DFT results

- clean (110) surface of molybdenum, surface Mo atom (bonded to H and 10 Mo, and to Si of the adsorbate; 0.1 Å above the adsorbate-free surface's top heavy atom; one of 2 alike) beside intact adsorbed SiH3(NiPr2), coverage = 0.89/nm2: RPBE ΔSCF on r2SCAN+rVV10 geometries (remark: its lab check passed, but had no case like this; at best metastable, as a reacted form is lower) Mo 3d5/2 core-level binding energy relative to E_F (calibrated against one experimental peak) 227.64 eV, ΔBE(Mo 3d5/2) vs. the substrate peak -0.25 eV